Computed values

According to PBEsol, NiCo2Si3P6 (space group C2) (-1.2% (010) biaxial strain) has a volume per atom of 16.2 Å³/atom.
At the r2SCAN+D3(BJ) level, Y2H2SeS3 (space group Pm) (+1.5% uniaxial strain along [010]) shows a volume per atom of 22.1 Å³/atom.